Computed values

| Formula | Symmetry | Theory | ΔEf [eV per atom] |
|---|---|---|---|
| La6CBi2N | Fm-3m | r2SCAN+rVV10 | -0.9 |
| NiMnSe₃ | R-3 | r2SCAN meta-GGA | -0.5 |
| ScAl₇ | Fm-3m | r2SCAN meta-GGA | -0.2 |
| ZrPt₅As | P4/mmm | r2SCAN meta-GGA | -0.8 |
| LiHf₂N₃ | Cmcm | r2SCAN meta-GGA | -1.7 |
| CsK₂Te₂ | P2₁/m | r2SCAN+rVV10 | -1.1 |
| Ca₅Zn₄In | P4/mmm | r2SCAN meta-GGA | -0.3 |
| PdCrSe₄ | Imma | r2SCAN meta-GGA | -0.5 |